Simulation summary

PBE gives rhombohedral LiAgNb₂O₆ (space group R3, No. 146) a ΔE_mix vs. R-3 AgNbO₃ and R-3 LiNbO₃ of 18.61 meV per atom.